DFT results

When NbZrO4 (space group P-4m2) (-0.5% biaxial strain in the (110) plane) is calculated with GGA-PBE, the density of electronic states g(E) within roughly 0.2 eV on either side of the Fermi level is 0.648 states/eV per atom, the E_strained − E_unstrained is 0.628 meV/atom and the ⟨σ_∥⟩ (tension positive) is -1.660 GPa.
We ran LDA on Cu3Au-type Zn3Ti and found that its density of electronic states g(E) within roughly 0.2 eV on either side of the Fermi level is 0.774 states/eV per atom and its mean Fermi velocity ⟨v_F⟩ is 3.622 10⁵ m/s.
When an isolated sheet of WNbS2Se2 (biaxial strain ε_∥ = -1.6%) is calculated with GFN1-xTB (tight binding), the density of electronic states g(E) within roughly 0.2 eV on either side of the Fermi level is 0.702 states/eV per atom, the E_strained − E_unstrained is 4.257 meV/atom and the average in-plane stress (tensile positive) is -1.576 N/m.
We ran rSCAN on cubic Si7C (space group P-43m) and found that its density of electronic states g(E) within roughly 0.2 eV on either side of the Fermi level is 0.035 states/eV per atom.
We ran GGA-PBE on Ni6MgAlC2 (space group P4/mmm) (+3% biaxial strain in the (001) plane) and found that its density of electronic states g(E) within roughly 0.2 eV on either side of the Fermi level is 0.570 states/eV per atom, its E_strained − E_unstrained is 20.89 meV/atom and its ⟨σ_∥⟩ (tension positive) is 9.550 GPa.
When hexagonal Pd4SiGe (space group P-6m2) (under 6 GPa pressure) is calculated with GGA-PBEsol, the density of electronic states g(E) within roughly 0.2 eV on either side of the Fermi level is 0.458 states/eV per atom.
We ran GGA-PBE on hexagonal PbGa2MnO6 (space group P-6m2) and found that its density of electronic states g(E) within roughly 0.2 eV on either side of the Fermi level is 0.140 states/eV per atom, its spin polarisation in the vicinity of the Fermi level is 8.87 % and its largest single-site spin moment (m_max) is 3.105 μ_B.
When InGaPSb (space group P3m1) (on the lattice of InGaAsSb) is calculated with LDA+SOC, the density of electronic states g(E) within roughly 0.2 eV on either side of the Fermi level is 0.141 states/eV per atom.
When an isolated sheet of hafnium silicon telluride is calculated with r²SCAN (remark: doubtful), the density of electronic states g(E) within roughly 0.2 eV on either side of the Fermi level is 0.285 states/eV per atom.
When Sr2ZrRuO6 (space group I4/m) (-4.5% biaxial strain in the (001) plane) is calculated with r2SCAN+rVV10 (remark: doubtful: the average over energy may be far from the value at the Fermi level itself, and can even change the other way), the density of electronic states g(E) within roughly 0.2 eV on either side of the Fermi level is 0.280 states/eV per atom.
We ran GGA-PBEsol on an isolated sheet of Sn3TaSe8 (remark: doubtful) and found that its density of electronic states g(E) within roughly 0.2 eV on either side of the Fermi level is 0.240 states/eV per atom.
When tetragonal Pb2MnCa (space group I-4m2) is calculated with LDA, the density of electronic states g(E) within roughly 0.2 eV on either side of the Fermi level is 0.711 states/eV per atom and the largest single-site spin moment (m_max) is 4.171 μ_B.
When RbSn2PCl6 (space group P4/mmm) (-2.4% biaxial strain in the (100) plane) is calculated with PBE+D3(BJ), the density of electronic states g(E) within roughly 0.2 eV on either side of the Fermi level is 1.399 states/eV per atom.
When LiCoGa2 (space group Fm-3m) is calculated with LDA, the density of electronic states g(E) within roughly 0.2 eV on either side of the Fermi level is 0.492 states/eV per atom, the mean Fermi velocity ⟨v_F⟩ is 5.990 10⁵ m/s, the polycrystalline shear modulus in the Voigt-Reuss-Hill approximation is 60.20 GPa, the VRH Young's modulus is 156.4 GPa, the single-crystal elastic constant C11 is 161.2 GPa and the single-crystal elastic constant C12 is 114.4 GPa.
We ran GGA-PBE on half-Heusler BiPtLu and found that its density of electronic states g(E) within roughly 0.2 eV on either side of the Fermi level is 0.077 states/eV per atom.
We ran GGA-PBEsol on hexagonal tin antimonide (space group P6/mmm) (under 1.5 GPa pressure) and found that its density of electronic states g(E) within roughly 0.2 eV on either side of the Fermi level is 0.497 states/eV per atom and its mean Fermi velocity ⟨v_F⟩ is 13.81 10⁵ m/s.
When an isolated sheet of WNbTe4 is calculated with GGA-PBE, the density of electronic states g(E) within roughly 0.2 eV on either side of the Fermi level is 0.654 states/eV per atom.
When monoclinic Ni2PtMn (space group P2/m) is calculated with LDA (VWN), the density of electronic states g(E) within roughly 0.2 eV on either side of the Fermi level is 0.981 states/eV per atom, the mean Fermi velocity ⟨v_F⟩ is 3.007 10⁵ m/s, the spin polarisation in the vicinity of the Fermi level is -28.64 % and the largest single-site spin moment (m_max) is 3.306 μ_B.
We ran PBEsol+SOC on L12 GaPt3 (+4.5% uniaxial deformation along [001], cell otherwise fixed) and found that its density of electronic states g(E) within roughly 0.2 eV on either side of the Fermi level is 0.688 states/eV per atom and its mean Fermi velocity ⟨v_F⟩ is 3.066 10⁵ m/s.
When orthorhombic MoWN2 (space group Pmm2) is calculated with r²SCAN, the density of electronic states g(E) within roughly 0.2 eV on either side of the Fermi level is 0.507 states/eV per atom.
When cubic Laves phase Ir2Y (-1% isotropic strain within the (001) plane) is calculated with GGA-PBEsol, the density of electronic states g(E) within roughly 0.2 eV on either side of the Fermi level is 0.590 states/eV per atom, the E_strained − E_unstrained is 3.605 meV/atom and the ⟨σ_∥⟩ (tension positive) is -3.264 GPa.
When monoclinic ReTaNb2 (space group P2/m) (using the Nb2VRe cell parameters) is calculated with r²SCAN, the density of electronic states g(E) within roughly 0.2 eV on either side of the Fermi level is 0.576 states/eV per atom and the mean Fermi velocity ⟨v_F⟩ is 6.625 10⁵ m/s.
When D022 titanium trialuminide (space group I4/mmm) (+3% isotropic strain within the (001) plane) is calculated with LDA, the density of electronic states g(E) within roughly 0.2 eV on either side of the Fermi level is 0.542 states/eV per atom and the mean Fermi velocity ⟨v_F⟩ is 3.883 10⁵ m/s.
We ran rev-vdW-DF2 on orthorhombic gold dioxide (space group Cmcm) (+1.5% isotropic strain within the (001) plane) and found that its density of electronic states g(E) within roughly 0.2 eV on either side of the Fermi level is 0.772 states/eV per atom.
When alpha-tungsten carbide (-3% biaxial (0001) strain at constant perpendicular cell length) is calculated with GGA-PBE, the density of electronic states g(E) within roughly 0.2 eV on either side of the Fermi level is 0.128 states/eV per atom, the E_strained − E_unstrained is 60.25 meV/atom and the ⟨σ_∥⟩ (tension positive) is -32.57 GPa.
We ran GGA-PBEsol on L12 Pd3Ti (space group Pm-3m) (using the TiZn3 cell parameters) (remark: doubtful) and found that its density of electronic states g(E) within roughly 0.2 eV on either side of the Fermi level is 0.322 states/eV per atom.
When rhombohedral AlCu2Ag (space group R-3m) (under 8 GPa pressure) is calculated with r²SCAN, the density of electronic states g(E) within roughly 0.2 eV on either side of the Fermi level is 0.255 states/eV per atom.
When B2 MgAu is calculated with GGA-PBEsol, the density of electronic states g(E) within roughly 0.2 eV on either side of the Fermi level is 0.275 states/eV per atom, the mean Fermi velocity ⟨v_F⟩ is 13.07 10⁵ m/s, the polycrystalline shear modulus in the Voigt-Reuss-Hill approximation is 33.56 GPa, the VRH Young's modulus is 89.99 GPa, the single-crystal elastic constant C11 is 113.0 GPa and the single-crystal elastic constant C12 is 84.59 GPa.
We ran GGA-PBEsol on A15 IrCr3 (-1.6% uniaxial deformation along [110]) and found that its density of electronic states g(E) within roughly 0.2 eV on either side of the Fermi level is 1.473 states/eV per atom, its E_strained − E_unstrained is 2.929 meV/atom and its applied uniaxial stress (σ > 0 for tension) is -4.827 GPa.
When tetragonal silicon (space group I4/mmm) (input symmetry Immm) is calculated with LDA, the density of electronic states g(E) within roughly 0.2 eV on either side of the Fermi level is 0.401 states/eV per atom, the mean Fermi velocity ⟨v_F⟩ is 17.69 10⁵ m/s and the relative energy (diamond lattice taken as zero) is 388.2 meV/atom.
When Ni8PI (space group P-4) (on the lattice of Pd8PI) is calculated with r²SCAN, the density of electronic states g(E) within roughly 0.2 eV on either side of the Fermi level is 0.947 states/eV per atom, the spin polarisation in the vicinity of the Fermi level is -75.38 % and the largest single-site spin moment (m_max) is 0.704 μ_B.
When orthorhombic Cu5Pt (space group Cmmm) (-2% uniaxial deformation along [001]) is calculated with LDA, the density of electronic states g(E) within roughly 0.2 eV on either side of the Fermi level is 0.309 states/eV per atom.